Simulation summary

crystal & space group & system & theory & remark & result \\
\hline
InAl3P4 & P-43m & Co on In's site, an ordered alloy & HSE06 hybrid DFT & - & minimum Co–P interatomic distance in charge state +1 2.33 Å; off-centre displacement of the Co atom at charge +1 0.02 Å; minimum Co–P interatomic distance in charge state 0 2.35 Å; off-centre displacement of the Co atom at charge 0 0.01 Å; minimum Co–P interatomic distance in charge state -1 2.35 Å; off-centre displacement of the Co atom at charge -1 0.01 Å \\
bilayer of H-MoSeTe (Se-Mo-Te from the bottom) on H-MoSeTe (Te-Mo-Se from the bottom) sliding from AbA BaB to AbA CbC stacking & - & stacking sequence read from the bottom up, capital letters denote anions & rev-vdW-DF2 & not checked against measurements & lattice constant a (taken from the isolated layer and kept fixed) 3.409 Å \\
AlAs (F-43m) with Cd on 1.56% of the Al sites (3.4×10²⁰ cm⁻³) & - & periodic array of neutral dopants, at the undoped r2SCAN lattice, no spin-orbit coupling & TASK on r²SCAN geometries & not checked against measurements; its carriers are neither clearly free nor bound; the valence band edge is ill-defined & valence band edge shift due to doping (lowest split component) -0.201 eV; spectral weight carried by the lowest component of the split valence band maximum 28 %; ΔE on doping of the 2nd-lowest split VBM level 0.127 eV; second-lowest-sublevel spectral weight of the split valence band edge E$_v$ 70 % \\
post-reaction complex of the ligand exchange TaHI$_4$ + SiH$_4$ → TaH$_2$I$_3$ + SiH$_3$I in the gas phase & - & spin multiplicity 1 & ωB97X-D3(BJ) & - & Si-I bond distance (bond that forms during the reaction) 2.45 Å; MBO(Si–I) for the bond formed during the reaction 1.02 \\
4H-SiC & P63mc & Mg on Si's site next to P on C's site, 4H polytype, charge 0, spin 1/2, on the quasi-cubic site of C and the quasi-cubic site of Si, about Cs symmetry, nucleus: P with 3 Si at 2.13 to 2.15 Å and 1 Mg at 2.34 Å, part of the defect, 3.22 Å from the atom with the most spin & HSE06 hybrid DFT & - & net spin within the atom's Voronoi cell 0.035 electrons; integrated s spin density inside the atomic PAW sphere 0.003 electrons; spin-up minus spin-down p occupation in the atom's PAW sphere 0.021 electrons; atomic d spin population ρ$_d$ (PAW sphere) 0.002 electrons \\
amorphous ternary oxide containing gallium and zinc in a mole ratio of 5 to 1 & - & O atom (bonded to 2 Ga and 1 Zn; 2.91 Å from the defect) at an O vacancy with one H 2.2 Å away (charge -1; as H on metal; the missing O was bonded to 2 Ga and 1 Zn; the metals nearest to the vacant site are Ga at 1.4 Å, Ga at 1.6 Å, Zn at 2.4 Å, Ga at 2.7 Å and Zn at 3.1 Å) & r2SCAN meta-GGA & not checked against measurements; a learned potential made the glass; metals trap two of the electrons; without the cell's charged background, about 0.2 eV higher per unit of positive charge; with the core hole its sign may differ & initial-state ΔBE(O 1s) vs. the O mean in the defect-free film 0.13 eV; initial-state O 1s core-level binding energy shift relative to the same atom in the defect-free structure -0.14 eV \\
Sn-for-Ga substitution near the interface of a-SiO$_2$ capping a-InGaZnO$_4$ (model 2) & - & distance to interface 1 = 2.5 Å, in a-InGaZnO$_4$, O coordination number 4 & HISS & one site in one model; shallow levels aren't counted; includes a wider rearrangement of the stack & charge state stable throughout the band gap of amorphous InGaZnO$_4$ 1 e \\
OH-terminated amorphous SiO$_2$ (4.1 OH nm⁻²) & - & band of the N-C stretch of CH2 bonded to C and N (mixed with the N-C stretch of CH3 bonded to N; one mode per cell) at the reacting site before the step O-H* + (O)2Hf(NEtMe)2* → (O)3Hf(NEtMe)* + HNEtMe (earlier: Hf(NEtMe)4 binds at O-H and loses NEtMe as HNEtMe, then the grafted group loses NEtMe as HNEtMe to another O-H), cell covering 1.5 square nanometres & r²SCAN+rVV10 & not checked against measurements; one small patch, and a learned potential made the glass & absolute IR intensity A per cell (E-field perpendicular to the surface) 0.6 km/mol \\
adsorbate-free Cu(110) surface & - & ordered monolayer of the carboxylic acid C7H6O2 (R-COOH → RCOO* + ½ H2, R = phenyl) & rev-vdW-DF2 & not checked against measurements; a thicker slab binds a little more weakly; a small difference, which magnifies errors & reaction energy per additional molecule as coverage goes from 3.19 to 3.72 nm⁻² (negative if favourable) -1.8 eV; reaction energy per additional molecule as coverage goes from 3.72 to 4.46 nm⁻² (negative if favourable) -1.8 eV \\
amorphous Ta2O5 with 4.7 OH per nm² & - & Ta atom (in Cl4Ta; bonded to 4 Cl, and to O of the surface) of the adsorbed product of the step O-H* + TaCl5 → O-TaCl4* + HCl, coverage 0.79 per nm² & HSE06 ΔSCF on r²SCAN+rVV10 geometries & its lab check passed, but had no case like this; one small patch, and a learned potential made the glass; the surface is metastable, as it has a lower form; its calibration, in a metal, may not carry over; the product may have lower forms; less sure for a transition metal in a compound & Ta 4f7/2 core ionization energy (relative to the vacuum level of the surface with no adsorbate, calibrated using one experimental peak) 31.42 eV \\
F-43m phase of AlSb with Be-for-Al substitution at 6.25% of the Al positions (doping level 1.1×10²¹ cm⁻³) & - & periodic dopant array, charge state q = 0, cell fixed to the undoped r2SCAN+rVV10 lattice, no SOC & HSE06 on r²SCAN geometries & not checked against measurements & penetration of the Fermi level into the valence band 0.280 eV; depth of E$_F$ below the CB edge 1.966 eV \\
H elimination from adsorbed Ru(dmpd)2, Ru(dmpd)2* → Ru(CH$_3$C(CH$_2$)CHC(CH$_2$)CH$_2$)(dmpd)* + H*, on Ru(10-15) at a CO precoverage of 5.9 nm⁻² & - & 1.69 nm² cell, dmpd: 2,4-dimethylpentadienyl & RPBE//rev-vdW-DF2 & it binds differently on the clean surface & E$_{TS}$(covered) − E$_{TS}$(clean), both relative to the gas phase 2.50 eV \\
TiO$_2$(101) (anatase), bare & - & reaction Si2Cl6 → SiCl3* + SiCl3* (dissociative adsorption; SiCl3 = trichlorosilyl), calculated in a cell of 1.16 square nanometers & HSE06-D3(BJ)//r²SCAN+rVV10 & r2SCAN+rVV10 missed its lab check on barriers & activation energy from the adsorbed state 1.25 eV; ΔE$_{TS}$ (vs. separated reactants) 0.14 eV; reverse barrier 1.49 eV; effective activation barrier E$_{eff}$ (maximum height of any state above any preceding state) 1.25 eV \\
NiCl$_2$(10-14) & - & ligand transfer Cl* + CH3COOH → CH3COO* + HCl, which hands CH3COO to a top Ni atom (originally bonded to 5 Cl), simulation cell with a 1.44 nm² cross-section parallel to the surface & r²SCAN+rVV10 & - & atomic charge of the reacting Ni atom at the transition state from Bader analysis 1.18 e; atomic charge of the reacting Cl atom at the transition state from Bader analysis -0.29 e; atomic charge of the reacting H atom at the transition state from Bader analysis 0.37 e \\
monoclinic ZrO$_2$(010) slab contacted on both sides by TiN(001), with a surplus of 5.5 O atoms nm⁻² & - & N atom (bonded to 4 Ti at 1.91 to 2.35 Å and 1 La at 2.35 Å; bonded to the added La; 0.3 Å into the electrode from the electrode's outer plane) at La on Ti's site (0.6 Å outside the electrode's outer plane) in a stack & LAK ΔSCF on r²SCAN geometries & atoms' shifts narrowly missed their lab check; one small model of the interface & N 1s BE (vs. E$_F$, calibrated to one measured line) 395.75 eV; N 1s CLS vs. the average BE in the defect-free electrode interior -1.37 eV \\
amorphous As2Se3 & - & reaction As-Se + HCl → As-Cl + H-Se of one molecule with one As-Se bond, lowest found in a search over such bonds & rev-vdW-DF2 on r²SCAN+rVV10 geometries & barely checked against measurements; a learned potential made the glass; probably about 0.2 eV too low, to judge by coupled cluster on molecules; the attacked bond doesn't fully break & energy of the transition state with respect to the separated reactants (free molecule and glass) 0.12 eV \\
Si-H cleavage, SiH(GeH$_3$)$_2$-H cluster for SiGe, water assisted by NH$_3$, aqueous & - & plus 3 explicit H2O, etchant conc. 1 M, proceeding associatively on a path other than the lowest found & LC-ωPBE-D3(BJ)/SMD//B3LYP-D4 & this method missed its lab check & ΔG‡ at 25 °C (maximum rise in G from the reactants or any prior minimum) 103.7 kJ/mol \\
clean β-Si$_3$N$_4$(0001) surface & - & surface Si atom (bonded to 3 N, and to C of the adsorbate; 0.2 Å below the adsorbate-free surface's top heavy atom) beside reacted SiMe2(NMe2)2 (split into C6H17N2Si (on N and Si) and H (on N)), coverage 0.67 × 10¹⁴ cm⁻² & r²SCAN+rVV10 & the surface is metastable, as it has a lower form; other products may be lower & minimum Si–N bond length 1.63 Å; longest Si–N bond length 1.88 Å; length of the Si-C bond to the adsorbed species 1.89 Å \\
bixbyite In2O3 & Ia-3 & N on O's site next to interstitial H, net spin 1 μB at charge +1 and 0 μB at charge 0, in a metastable form at charge +1 & r2SCAN meta-GGA & one charge is never the lowest (negative U); from an extrapolated curve; such barriers missed their lab check, and real ones can be far lower & E$_b$ (Marcus), electron capture, q = +1 0.25 eV \\
amorphous ternary oxide containing indium and gallium in a mole ratio of 1 to 1 & - & O atom (bonded to 2 In and 1 Ga; 2.62 Å from the defect) at an O vacancy holding one H (charge +1; as H on metal; the missing O was bonded to 1 In and 2 Ga; nearest metals Ga at 1.9 Å, In at 2.3 Å, Ga at 2.8 Å, In at 3.5 Å and In at 3.6 Å) & r2SCAN meta-GGA & such values missed their lab check; a learned potential made the glass & ¹⁷O NMR quadrupolar coupling parameter C_Q 5.25 MHz; quadrupolar asymmetry 0.24 \\
SiO$_2$ on 4H-SiC(0001) and (000-1) & - & O atom (bonded to 2 Si at 1.61 to 1.62 Å with an angle of 157°; 3.3 Å from the defect's centre; 2.2 Å into the amorphous SiO2 from the interface at the C face (000-1) of 4H-SiC) at a C dangling bond (backed by three Si) with added Cl (charge 0; 0.1 Å into the 4H-SiC from the interface at the C face (000-1) of 4H-SiC) in a stack & PBEsol ΔSCF on HSE06 geometries & atoms' shifts narrowly missed their lab check; one small model of the interface & oxygen 1s binding energy minus its average over the interior of the amorphous SiO$_2$ lacking the defect -0.45 eV; initial-state term of the O 1s XPS chemical shift, measured from the mean peak position within the amorphous SiO$_2$ layer of the model without the defect -0.03 eV; final-state contribution to the O 1s core-level shift relative to the mean line inside defect-free amorphous SiO$_2$ -0.42 eV \\
surface reaction SiH$_3$CH$_3$_ad → SiH$_2$CH$_3$_ad + H_ad on Si-terminated NbSi$_2$(10-12) in the presence of 6.5 coadsorbed Br per nm² & - & 1.53 nm² of surface per periodic cell & harmonic transition-state theory on rev-vdW-DF2 & this method missed its lab check on clean surfaces' barriers; the surface itself rearranges & log10 k$_b$ (s⁻¹ per site, unit coverages) at 300 °C 6.7; common logarithm of the reaction probability per surface collision from the gas phase at 300 °C, layer blocking not included -6.8 \\
amorphous ternary oxide containing gallium and zinc in a mole ratio of 2 to 1 & - & O atom (of a hydroxyl; neighbours Zn at 2.03 Å (which has 4 O), Ga at 2.09 Å (5 O), Zn at 2.09 Å (4 O); H at 0.973 Å; 0.97 Å from the defect) at interstitial H (charge +1; as a hydroxyl; nearest metals Ga at 2.3 Å, Zn at 2.5 Å, Zn at 2.5 Å, Ga at 2.9 Å and Ga at 3.1 Å), broadening width 1 eV, energies corrected to reproduce the experimental peak in ZnO & r²SCAN with half a core hole & not checked against measurements; a learned potential made the glass & absolute height of the 1st of 4 peaks in the oxygen K-edge absorption spectrum 1.32 Mb; cross section at the 2nd of 4 maxima in the O K-edge NEXAFS 1.19 Mb; O K-edge XANES intensity at the top of peak 3 of 4 (as a cross section) 0.61 Mb; σ$_{peak}$ (O K-edge, peak 4 of 4) 0.58 Mb \\
amorphous ternary oxide containing indium and gallium in a mole ratio of 3 to 1 & - & O atom (bonded to 2 In and 2 Ga; 3.70 Å from the defect) at an O vacancy holding one H (charge -1; as H on metal; the missing O was bonded to 4 In; nearest metals In at 1.7 Å, In at 2.3 Å, In at 2.4 Å, In at 2.7 Å and In at 3.2 Å) & r2SCAN meta-GGA & not checked against measurements; a learned potential made the glass; it may ionize in a larger cell; metals trap two of the electrons, and in HSE06 such forms are almost never as stable as charge +1; without the cell's charged background, about 0.2 eV higher per unit of positive charge; with the core hole its sign may differ & initial-state ΔBE(O 1s) vs. the O mean in the defect-free film 0.72 eV; initial-state O 1s core-level binding energy shift relative to the same atom in the defect-free structure -0.19 eV \\